Simulation summary

According to HSE, In4P3Bi (No. 121) has a calculated band gap of 0.48 eV.
According to DFT-LDA, Al8P5Sb3 (No. 38) has a calculated band gap of 0.61 eV.
At the vdW-DF-cx level, Ti2Ag (No. 69) shows a calculated band gap of 0.00 eV.
According to SCAN0, NaYO2 (No. 166) has a calculated band gap of 7.22 eV.
At the DFT-LDA level, SnSeTe (No. 1) (lattice fixed to that of WSeTe) shows a calculated band gap of 0.00 eV.
According to HSE12s, Sr4ZnCdGe4O2S12 (P-4) has a calculated band gap of 3.82 eV.
At the RS-DDH level, Cs2SrF4 (I4/mmm) shows a calculated band gap of 10.09 eV.
According to HSE, Cs2LiYI6 (Fm-3m) (+2% uniaxial strain along [110], other dimensions held) has a calculated band gap of 4.07 eV.
According to HSE, HgGeH6 (No. 225) has a calculated band gap of 0.00 eV.
According to PBEsol+DMFT, Ti2Co3Sn2 (R3m) has a calculated band gap of 0.00 eV.
According to HSE, Al5GaP5As (No. 25) has a calculated band gap of 2.11 eV.
At the HSE level, Hf3TaSiGe (No. 40) shows a calculated band gap of 0.00 eV.